Simulation summary

Y2VGa6 [P-3m1, No. 164] by r2SCAN + SOC → m_orb(V) for M ∥ [0.50 1 0.03] -0.049 μ_B, m_orb(V) for M ∥ [−0.02 −0.04 1] -0.046 μ_B
B19 VPt [Pmma] by r2SCAN + SOC → orbital moment μL of V for b-axis magnetisation -0.013 μ_B